1. Sn4Zn4Te3Se5 (Cm): rev-vdW-DF2 (remark: doubtful: a label or description may not fit the structure that was computed) E − E(Cmm2 order, 58% unlike pairs) -5.672 meV atom⁻¹